Task: estimate the r2SCAN result for a Ga atom (bonded to 5 O; 3.67 Å from the defect) at an O vacancy (charge 0; the missing O was bonded to 1 In and 3 Ga; nearest metals Ga at 1.3 Å, In at 2.2 Å, Ga at 2.4 Å, Ga at 3.0 Å and In at 3.5 Å) in amorphous In-Ga oxide (In:Ga = 1:5) (remark: not checked against measurements; a learned potential made the glass; with the core hole its sign may differ).
Answer: initial-state Ga 1s binding-energy shift (relative to its element's mean in the defect-free film) 0.35 eV and initial-state Ga 1s binding-energy shift (relative to the same atom without the defect) 0.15 eV

Task: estimate the r2SCAN result for a Ga atom (bonded to 4 O; 3.15 Å from the defect) at an O vacancy (charge +2; the missing O was bonded to 1 In and 2 Zn; nearest metals Zn at 2.2 Å, In at 2.4 Å, Zn at 3.0 Å, Ga at 3.1 Å and Ga at 3.2 Å) in amorphous InGaZnO4 of low density (5.24 g/cm³) (remark: not checked against measurements; a learned potential made the glass; without the cell's charged background, about 0.2 eV higher per unit of positive charge; with the core hole its sign may differ).
Answer: initial-state Ga 1s binding-energy shift (relative to its element's mean in the defect-free film) 0.14 eV and initial-state Ga 1s binding-energy shift (relative to the same atom without the defect) 0.49 eV

Q: What does r2SCAN give for a Ga atom (bonded to 4 O; 3.53 Å from the defect) at interstitial H (charge -1; as H on metal; nearest metals Ga at 1.5 Å, Zn at 2.2 Å, Zn at 2.3 Å, Zn at 2.9 Å and Zn at 3.4 Å) in a-Ga-Zn-O (cation ratio Ga:Zn = 1:2) (remark: not checked against measurements; a learned potential made the glass; usually not the lowest form at this charge; without the cell's charged background, about 0.2 eV higher per unit of positive charge; with the core hole its sign may differ)?
A: The initial-state Ga 1s binding-energy shift (relative to its element's mean in the defect-free film) is 0.26 eV and the initial-state Ga 1s binding-energy shift (relative to the same atom without the defect) is -0.33 eV.

Q: What does r2SCAN give for a Ga atom (bonded to 4 O; 3.03 Å from the defect) at an O vacancy holding one H (charge +1; as H on metal; the missing O was bonded to 1 In, 1 Ga and 2 Zn; nearest metals Zn at 1.9 Å, Zn at 2.0 Å, Ga at 2.9 Å, Ga at 3.0 Å and In at 3.7 Å) in amorphous InGaZnO_x (In/Ga/Zn molar ratio 4/2/3) (remark: not checked against measurements; a learned potential made the glass; includes a lasting rearrangement of the glass; without the cell's charged background, about 0.2 eV higher per unit of positive charge; with the core hole its sign may differ)?
A: The initial-state Ga 1s binding-energy shift (relative to its element's mean in the defect-free film) is 0.34 eV and the initial-state Ga 1s binding-energy shift (relative to the same atom without the defect) is 0.08 eV.

Task: estimate the r2SCAN result for a Ga atom (bonded to 4 O; to 5 O without the defect; 3.35 Å from the defect) at an O vacancy holding one H (charge -1; as H on metal; the missing O was bonded to 1 In, 1 Ga and 2 Zn; nearest metals Ga at 1.5 Å, In at 1.9 Å, Zn at 2.2 Å, In at 3.0 Å and In at 3.6 Å) in amorphous InGaZnO_x (In/Ga/Zn molar ratio 2/1/2) (remark: not checked against measurements; a learned potential made the glass; metals trap two of the electrons, and in HSE06 such forms are almost never as stable as charge +1; without the cell's charged background, about 0.2 eV higher per unit of positive charge; with the core hole its sign may differ).
Answer: initial-state Ga 1s binding-energy shift (relative to its element's mean in the defect-free film) 0.35 eV and initial-state Ga 1s binding-energy shift (relative to the same atom without the defect) 0.09 eV

Q: What does r2SCAN give for a Ga atom (with a share of the trapped electrons; neighbours O at 1.88, 1.96, 1.97 and 2.18 Å; nearest metal Ga at 2.41 Å; 3.43 Å from the defect) at interstitial H (charge -1; as a hydroxyl; nearest metals Ga at 2.2 Å, Ga at 2.7 Å, Ga at 3.0 Å, Ga at 3.2 Å and Ga at 3.3 Å) in amorphous Ga2O3 (a-Ga2O3) (remark: not checked against measurements; a learned potential made the glass; metals trap two of the electrons, and in HSE06 such forms are almost never as stable as charge +1; includes a lasting rearrangement of the glass; without the cell's charged background, about 0.2 eV higher per unit of positive charge; with the core hole its sign may differ)?
A: The initial-state Ga 1s binding-energy shift (relative to its element's mean in the defect-free film) is -0.45 eV and the initial-state Ga 1s binding-energy shift (relative to the same atom without the defect) is -0.26 eV.

Task: estimate the r2SCAN result for a Ga atom (neighbours O at 1.88, 1.90, 1.97 and 2.12 Å; H at 1.66 Å; nearest metal Zn at 2.74 Å; 1.66 Å from the defect) at interstitial H (charge -1; as H on metal; nearest metals Ga at 1.7 Å, Zn at 1.8 Å, Zn at 2.7 Å, Ga at 3.0 Å and Ga at 3.1 Å) in amorphous InGaZnO_x (In/Ga/Zn molar ratio 2/2/1) (remark: not checked against measurements; a learned potential made the glass; usually not the lowest form at this charge; without the cell's charged background, about 0.2 eV higher per unit of positive charge; with the core hole its sign may differ).
Answer: initial-state Ga 1s binding-energy shift (relative to its element's mean in the defect-free film) 0.07 eV and initial-state Ga 1s binding-energy shift (relative to the same atom without the defect) -0.38 eV

Q: What does r2SCAN give for a Ga atom (bonded to 5 O; 3.40 Å from the defect) at an O vacancy (charge +2; the missing O was bonded to 1 In and 2 Ga; nearest metals In at 1.8 Å, Ga at 2.1 Å, Ga at 2.9 Å, Zn at 3.2 Å and Ga at 3.3 Å) in amorphous In-Ga-Zn oxide (In:Ga:Zn = 1:2:1) (remark: not checked against measurements; a learned potential made the glass; without the cell's charged background, about 0.2 eV higher per unit of positive charge; with the core hole its sign may differ)?
A: The initial-state Ga 1s binding-energy shift (relative to its element's mean in the defect-free film) is 0.03 eV and the initial-state Ga 1s binding-energy shift (relative to the same atom without the defect) is -0.07 eV.